Within r2SCAN molecular dynamics, the recoil ejection of Br from the surface of reconstructed a-Al2O3 surface with OH, where Br has displaced OH at 0.9 per square nanometre (PKA: Br with 1 Br–Al bond to the surface, depth from topmost atom: 0.55 Å, direction: outward normal, cell: 1.11 nm², temperature: 0 K) (remark: not checked against measurements; a learned potential made the glass) is found to have an outward kinetic energy of the emitted bromine atom far from the surface, estimated for a recoil of 7.377 eV of 0.58 eV.